Calculated properties

formula & symmetry & functional & lowest zone-centre optic mode frequency (negative when imaginary) [cm⁻¹] \\
\hline
In4NP2As & R3m & DFT (r2SCAN) & 37.45 \\
Ga$_{3}$As$_{3}$Te$_{4}$Se$_{2}$ & P-1 & DFT (r2SCAN) & -93.42 \\